| compound | space group | lab value | method | remark | formation enthalpy [eV per atom] |
|---|---|---|---|---|---|
| rhombohedral perovskite cesium triiodogermanate | - | - | vdW-DF3-opt2 | - | -0.9 |
| magnesium dibromide (MgBr2) | P-3m1 | formation enthalpy = -524.26 kJ/mol (single crystal, 298 K, solution calorimetry) | r2SCAN | - | -1.7 |
| FeSi-type osmium monosilicide | - | formation enthalpy = -65.2 kJ/mol (298 K) | PET-OMat (a learned potential that was trained on PBE), at its own relaxed structure and not DFT's | - | -0.4 |
| Mg10Si3O14(OH)4 | Pnn2 | Mg10Si3O14(OH)4 (superhydrous B, Pnnm): formation enthalpy = -9328 kJ/mol (298 K, drop-solution calorimetry) | PBE+D3 | - | -2.6 |
| K2Au2SnS4 | P-1 | - | PBE0 | it relaxed far from the starting structure | -0.8 |
| iron(II) pyroborate (Fe2B2O5) | P-1 | - | HSEsol | - | -2.1 |
| lanthanum copper oxytelluride (LaCuOTe) | P4/nmm | - | PBE | - | -1.9 |
| UO | Fm-3m | - | r2SCAN0 | - | -2.9 |